[r2SCAN] MgZnO2 (P3m1): volumetric mass density = 4.28 g/cm³, signed distance to the hull of all other phases (positive above) = 53 meV atom⁻¹, E_coh per atom = 4.47 eV atom⁻¹
[r2SCAN+rVV10] POCl2F (No. 12): volumetric mass density = 2.11 g/cm³, signed distance to the hull of all other phases (positive above) = 28 meV atom⁻¹, E_coh per atom = 3.69 eV atom⁻¹
[r2SCAN] SrLaNiFeO6 (R3): volumetric mass density = 6.46 g/cm³, signed distance to the hull of all other phases (positive above) = 0 meV atom⁻¹, E_coh per atom = 5.60 eV atom⁻¹, total density of states (TDOS) at E_F = 0.02 per eV per atom
[r2SCAN] NbRbO3 (No. 160): volumetric mass density = 5.48 g/cm³, signed distance to the hull of all other phases (positive above) = 28 meV atom⁻¹, E_coh per atom = 5.84 eV atom⁻¹
[r2SCAN] rhombohedral perovskite CsGeCl3: volumetric mass density = 3.19 g/cm³, E_coh per atom = 3.23 eV atom⁻¹ [expt.: CsGeCl3 (hexagonal): density = 3.15 g/cm³ (298 K)]
[r2SCAN] PdKF3 (No. 221): volumetric mass density = 4.34 g/cm³, signed distance to the hull of all other phases (positive above) = -20 meV atom⁻¹, E_coh per atom = 3.64 eV atom⁻¹ [expt.: PdKF3 (orthorhombic, GdFeO3 type, Pnma): density = 4.4 g/cm³ (calculated from X-ray cell)]
[r2SCAN] rhombohedral perovskite CsGeI3: volumetric mass density = 4.37 g/cm³, signed distance to the hull of all other phases (positive above) = -19 meV atom⁻¹, E_coh per atom = 2.60 eV atom⁻¹
[r2SCAN] Mo4SrNa3O12 (No. 229): volumetric mass density = 5.15 g/cm³, signed distance to the hull of all other phases (positive above) = 22 meV atom⁻¹, E_coh per atom = 5.40 eV atom⁻¹, total density of states (TDOS) at E_F = 0.25 per eV per atom